Au [Fm-3m], -1.5% biaxial strain in the (111) plane / DFT-LDA (remark: doubtful) / energy relative to the unstrained cell 4.671 meV/atom
Ag3PSe4 [Pmn21], (001) plane strained biaxially by +3% / DFT (r2SCAN) / energy relative to the unstrained cell 10.15 meV/atom / mean in-plane stress, positive in tension 2.178 GPa
Zr2TiS4Se2 [P3m1], +2% uniaxial strain along [11-20] / rev-vdW-DF2 / energy relative to the unstrained cell 2.874 meV/atom / uniaxial stress, positive in tension 2.184 GPa
Ba3SrGe2O8 [Amm2], +1.5% shear strain between [100] and [010] / DFT (PBEsol) / energy relative to the unstrained cell 0.564 meV/atom / shear stress 0.854 GPa
CoFeCr6B4 [Amm2], (001) plane strained biaxially by -1.6% / PET-OMat-S (machine-learned potential) / energy relative to the unstrained cell 7.315 meV/atom / mean in-plane stress, positive in tension -8.296 GPa
Hg3CdSTe3 [Amm2], ε_biax = +2% in the (001) plane, all other strains zero / DFT (PBEsol) / energy relative to the unstrained cell 6.944 meV/atom / mean in-plane stress, positive in tension 1.718 GPa
InScK2O4 [P-6m2], ε_biax = +2% in the (0001) plane, all other strains zero / PET-OMat-S (machine-learned potential) / energy relative to the unstrained cell 8.767 meV/atom / mean in-plane stress, positive in tension 4.625 GPa
Ni4Pd4Fe [C2/m], ε_biax = +2% in the (100) plane, all other strains zero / EAM (force field) / energy relative to the unstrained cell 11.01 meV/atom / mean in-plane stress, positive in tension 6.547 GPa